Simulation summary

[r2SCAN] RuW2Ta3(1 1 0) slab (P4/mmm, No. 123), t_film = 9.0 Å: WF = 4.7 eV
[EAM (force field)] Co2PdNi3 (C2/m): lowest optical phonon frequency at Γ (imaginary shown as negative) = 114.4 cm-1
[PET-OMat-S (machine-learned potential)] Ag6ZrSnSe8 (Amm2): Voigt–Reuss–Hill shear modulus = 7.76 GPa, Hill Young's modulus EH = 22.06 GPa, maximum phonon frequency at Γ (simulation cell) = 237.1 cm-1, E_mix (ref. Ag3SnSe4 and Ag3ZrSe4, both I-42m) = 0.634 meV/atom, Poisson's ratio (Hill) = 0.421, longitudinal sound speed in the polycrystalline material = 3.209 km s⁻¹
[HSE06] TaCrAlC (P-6m2), neutral Al interstitial, 32-atom cell (remark: doubtful): cell spin magnetic moment = 15.84 μ_B
[r2SCAN] Al2In2PSb3 (Pm, No. 6), tin on the antimony site (site 1 of 3), substituted fraction x = 1/12: lattice parameter along the a axis = 7.519 Å, unit-cell edge length b = 4.340 Å, c = 7.669 Å, mean distance between the dopant and its 4 nearest neighbours = 2.706 Å, relative change in volume per atom = -0.309 %
[r2SCAN-L] SnCdAg2Se4 (Fmm2, No. 42): volume = 29 A^3/atom
[PBEsol] Al2InPAs2 (P3m1, No. 156): lattice parameter along the a axis = 4.044 Å, c = 20.03 Å
[PBEsol] In3Au4Sb3 (P3m1, No. 156): lowest optical phonon frequency at Γ (imaginary shown as negative) = 26.26 cm-1